Simulation summary

| compound | space group | case | functional | remark | result |
|---|---|---|---|---|---|
| NbN | P-6m2 | Re migration by the vacancy mechanism, on Nb's site, paired with a vacancy of Nb, rich limits set by the pure elements or spontaneous vacancies, ignoring other compounds | r²SCAN | this method missed its lab check; diffusion in real samples may be far faster | Q with thermal equilibrium vacancies (Nb-rich limit) 6.69 eV; Q with thermal equilibrium vacancies (N-rich limit) 4.04 eV |
| (2×1)-reconstructed Si(100) surface with one Si–NH₂ and one Si–H per dimer, all Si–NH₂ on the same side of the row | - | surface Si atom (bonded to 3 Si, and to C of the adsorbate; 1.7 Å below the adsorbate-free surface's top heavy atom; one of 2 alike) beside reacted hexafluorobutadiene (turned into C4H4F6N2 (with H4N2 from the slab, on Si)), adsorption density 0.85 nm⁻² | r2SCAN ΔSCF on r2SCAN+rVV10 geometries | its lab check passed, but had no case like this; other products may be lower | BE(Si 2p3/2) relative to E_vac of the surface prior to adsorption (single-line experimental calibration) 103.71 eV; Si 2p3/2 binding energy shift relative to the substrate peak 0.46 eV; initial-state part of BE(Si 2p3/2) − BE(substrate Si 2p3/2) 0.35 eV; final-state contribution to the Si 2p3/2 core-level shift relative to the substrate peak 0.11 eV |
| the aqueous cleavage of the Si-O bond of SiH2(GeH3)-OH (a cluster model of SiGe) by acid hydrolysis with H3O⁺ | - | 3 further explicit waters, etchant at 1 mol/L, associative path | ωB97M-V/C-PCM//B3LYP-D4 | this method missed its lab check; in ωB97M-V/SMD it lies below a neighboring minimum, so is no barrier from that side; probably too high, as the hydronium must stay beside the bond | free energy of TS1 (Si–O formation with H transfer) relative to the isolated reactants at 25 °C 44.4 kJ/mol; G(TS2) − G(separated reactants) for Si–O bond breaking with H transfer at 25 °C 46.8 kJ/mol |
| hexagonal GaN | - | Ca–Fe defect pair (CaGa–FeGa), charge +1, spin 5/2, about Cs symmetry, nucleus: Ga with 4 N at 1.92 to 1.97 Å, 6.24 Å from the atom with the most spin, mean of 2 alike | PBEsol on HSE06 geometries | the ground state is unsure; not a gapped ground state in this method; the isotropic part lacks core polarization | Fermi contact term for ⁶⁹Ga -11.1 MHz; anisotropic part (A∥ − a_iso)/2 of the ⁶⁹Ga hyperfine interaction 0.56 MHz |
| dissociation of adsorbed CH₃OH into adsorbed CH₃O and H on (CH₃)₃CN-precovered Mo(110) (2.9 (CH₃)₃CN per nm²) | - | surface cell area 1.75 nm² | harmonic transition-state theory on optB88-vdW//rev-vdW-DF2 | the same calculation in rev-vdW-DF2 missed its lab check on clean surfaces' barriers | log10 k_fwd (s⁻¹) at 200 °C 11.8; log10 k_fwd (s⁻¹) at 300 °C 12.0; log10 k_fwd (s⁻¹) at 400 °C 12.1; log10 of the reverse rate constant in s⁻¹ at 300 °C, per site at unit coverages -2.7 |
| SiH₂I₂ adsorbed on the W-precovered (18.5 nm⁻²), Si-terminated (112) surface of tetragonal WSi₂ | - | surface cell area 1.24 nm² | rev-vdW-DF2 | this method missed its lab check on clean surfaces; an adsorbed state may be short-lived; it may split as it lands; the layer is metastable; it binds differently on the clean surface | weakening of adsorption relative to the clean surface (positive if weaker) -1.45 eV |
| alpha-Al2O3 | R-3c | Y on Al's site next to a vacancy of O, in its lowest form at each charge | HSE | the supercell may bias an open shell's anisotropy; not checked against measurements | (+2/+1) charge transition level above the VBM at -1.5% hydrostatic volume change 3.301 eV; (+2/+1) charge transition level above the VBM at +1.5% hydrostatic volume change 3.436 eV; Fermi level above EV at which the stable charge state changes between +2 and +1, with -2% biaxial strain in the (001) plane 3.582 eV; Fermi level above EV at which the stable charge state changes between +2 and +1, with +2% biaxial strain in the (001) plane 3.078 eV; (+2/+1) charge transition level above the VBM at -1% strain under uniaxial stress along [100], most favorable defect orientation 3.399 eV; (+2/+1) charge transition level above the VBM at +1% strain under uniaxial stress along [100], most favorable defect orientation 3.319 eV |
| reaction Zr(N(CH3)2)4(g) + 2/3 Si3H8(g) → ZrSi2(s) + 4 CH3NCH2(g) + 14/3 H2(g) | - | - | r2SCAN+rVV10//rev-vdW-DF2 | this method missed its lab check, putting depositions too far uphill | reaction energy (electronic) 4.65 eV; Gibbs free energy change at 200 °C for gaseous reactants and products each at 1 bar -0.27 eV; Gibbs free energy change at 300 °C for gaseous reactants and products each at 1 bar -1.14 eV; Gibbs free energy change at 400 °C for gaseous reactants and products each at 1 bar -2.01 eV |
| amorphous mixed oxide of indium, gallium and zinc in the atomic proportions 2:3:1 | - | O atom (bonded to 1 In and 2 Ga; 3.38 Å from the defect) at interstitial H (charge -1; as H on metal; nearest metals In at 1.7 Å, Zn at 2.7 Å, Zn at 2.9 Å, Ga at 3.3 Å and Ga at 3.8 Å) | r²SCAN | not checked against measurements; a learned potential made the glass; usually not the lowest form at this charge; includes a lasting rearrangement of the glass; without the cell's charged background, about 0.2 eV higher per unit of positive charge; with the core hole its sign may differ | initial-state O 1s core-level binding energy shift relative to the O average in the defect-free film 0.45 eV; initial-state contribution to the O 1s binding energy shift, referenced to the same atom with no defect present -0.01 eV |
| substitutional Pt replacing one Ti atom at a depth of 0.2 Å beneath the TiN(100) surface | - | - | rev-vdW-DF2 | this method missed its lab check on pure metals | energy to replace one titanium atom with platinum using the elemental solids as reservoirs 5.46 eV; segregation energy ΔE_seg referenced to a like site 4.2 Å beneath the surface (negative values favour this site) -2.09 eV |
| gaseous Ba(diglyme)2(C2H12B2N)2 (C2H12B2N has SMILES [BH3-][N+]([BH3-])(C)C) | - | from the crystal with space group P21/c, 4 formula units per primitive cell | rev-vdW-DF2 | - | magnitude of the molecular dipole 1.28 D; average Ba–O bond length 2.973 Å; average Ba–B bond length 3.313 Å |
| regular Si atom (as a self-trapping site) near the interface of Si4O5N2 on Si(001) | - | layer: amorphous Si₄O₅N₂, distance from interface 1: 1.8 Å, bonded atoms: 4 N | HSE | one site in one model | total spin moment in charge state 0 0.00 μ_B |
| aqueous-phase reaction between HCl and Ti(OH)(OSiH₃)₃ forming SiH₃(OH) and TiCl(OH)(OSiH₃)₂ | - | in pure water, 1 M undissociated molecules, continuum solvation only | r2SCAN-D4/SMD//B3LYP-D4 | checked against only a few measurements | ΔG at 25 °C -20.5 kJ/mol |
| aqueous-phase [Ni(C₂H₈N₂)₃]2+ | - | octahedral, triplet, ligand bound by 6 amine N; ligand, in any protonation state: ethylenediamine | ωB97M-V/SMD//B3LYP-D4 with 12 explicit outer waters | - | total charge on the outer waters from IAO population analysis 0.12 e |
| reaction ScCp3* → ScCp2* + (Cp)* on Al/Sc-terminated Al3Sc(111) precovered with 6.9 CH3 per nm² | - | surface cell area 2.03 nm² | harmonic transition-state theory on rev-vdW-DF2 | this method missed its lab check on clean surfaces' barriers; the surface itself rearranges; the layer rearranges into a higher form than its reference, and a lower one may exist; any barrier to entering the layer is left out; only an estimate, as no saddle converged; may be too fast, as any rise to the separated fragments isn't counted | log10 of the reactive sticking coefficient at 300 °C, neglecting site blocking by the layer -7.5 |
| TiF₄ adsorbed on the H-precovered Si-terminated C54-TiSi₂(111) surface (17.6 H/nm²) | - | surface cell area 1.36 nm² | r2SCAN+rVV10//rev-vdW-DF2 | the same calculation in rev-vdW-DF2 missed its lab check on clean surfaces; the surface itself rearranges; the layer has a lower arrangement that the search missed; the search may have missed a lower arrangement of the layer; may include a further rebuilding of the surface | adsorption energy (negative values indicate binding) -0.31 eV; weakening of adsorption relative to the clean surface (positive if weaker) -0.02 eV |